an isolated pair of neutral Ag and Re atoms, lowest electronic state found; scalar-relativistic r2SCAN; gap from the lowest to the next electron configuration found with the atoms 1 Å apart: 0.43 eV; gap from the lowest to the next electron configuration found with the atoms 1.1 Å apart: 0.07 eV; gap from the lowest to the next electron configuration found with the atoms 1.2 Å apart: 0.21 eV; gap from the lowest to the next electron configuration found with the atoms 1.3 Å apart: 0.26 eV; gap from the lowest to the next electron configuration found with the atoms 1.4 Å apart: 0.05 eV; gap from the lowest to the next electron configuration found with the atoms 1.5 Å apart: 0.67 eV
neon–iodine neutral-atom pair in isolation, lowest electronic state identified; scalar-relativistic r2SCAN; gap from the lowest to the next electron configuration found with the atoms 0.2 Å apart: 0.50 eV; gap from the lowest to the next electron configuration found with the atoms 0.3 Å apart: 0.29 eV; gap from the lowest to the next electron configuration found with the atoms 0.4 Å apart: 0.11 eV; gap from the lowest to the next electron configuration found with the atoms 0.45 Å apart: 0.15 eV; gap from the lowest to the next electron configuration found with the atoms 0.5 Å apart: 0.11 eV; gap from the lowest to the next electron configuration found with the atoms 2.2 Å apart: 0.90 eV